DFT results

DFT-HSE06 gives Ag2B in P63/mmc a frequency of the lowest Γ-point optical mode (negative values denote imaginary frequencies) of 55.25 cm^-1.
DFT-PBEsol gives inverse perovskite LiBaH3 a frequency of the lowest Γ-point optical mode (negative values denote imaginary frequencies) of 292.1 cm^-1, an orientationally averaged electronic relative permittivity εr,∞ of 5.321, a directionally averaged long-wavelength refractive index of 2.307 and a double refraction (ne − no) of 0.000.
PET-OMat-S (machine-learned potential) predicts that RuNiCu9Al in P3m1 has a frequency of the lowest Γ-point optical mode (negative values denote imaginary frequencies) of 58.26 cm^-1.
BEEF-vdW predicts that TbPtAs in F-43m has a frequency of the lowest Γ-point optical mode (negative values denote imaginary frequencies) of 98.22 cm^-1.
PET-MAD-S 1.6+D3(BJ) (machine-learned potential) gives Cd2SiGeP3Bi in P1 a frequency of the lowest Γ-point optical mode (negative values denote imaginary frequencies) of 45.08 cm^-1.
GFN1-xTB (tight binding) predicts that trigonal BAl3P3As in P3m1 has a frequency of the lowest Γ-point optical mode (negative values denote imaginary frequencies) of 55.84 cm^-1.
DFT-HSE06 predicts that tetragonal Sc4ZrAu in P4/mmm has a frequency of the lowest Γ-point optical mode (negative values denote imaginary frequencies) of 50.88 cm^-1.
DFT-HSE06 gives orthorhombic Mg4La2PtAg in Amm2 a frequency of the lowest Γ-point optical mode (negative values denote imaginary frequencies) of 62.89 cm^-1.
DFT-PBEsol predicts that ZrFe2Sb in P63/mmc (remark: not the ground state) has a frequency of the lowest Γ-point optical mode (negative values denote imaginary frequencies) of 104.5 cm^-1.
DFT (LDA) gives trigonal ZnTiF6 in P-31c a frequency of the lowest Γ-point optical mode (negative values denote imaginary frequencies) of 107.9 cm^-1.
DFT-r2SCAN predicts that tetragonal Pt2Ag3 in I4/mmm has a frequency of the lowest Γ-point optical mode (negative values denote imaginary frequencies) of 51.47 cm^-1.
PET-OMat-S (machine-learned potential) gives cubic Cr2FeGa in F-43m a frequency of the lowest Γ-point optical mode (negative values denote imaginary frequencies) of 125.0 cm^-1.